r2SCAN predicts that orthorhombic Co₂SbAs (Pmmn) has a Co 3d contribution to N(E_F) in states per eV per Co atom of 0.70, a Sb 5s contribution to N(E_F) in states per eV per Sb atom of 0.038, a Sb 5p contribution to N(E_F) in states per eV per Sb atom of 0.22, an As 4s contribution to N(E_F) in states per eV per As atom of 0.017 and an As 4p contribution to N(E_F) in states per eV per As atom of 0.24.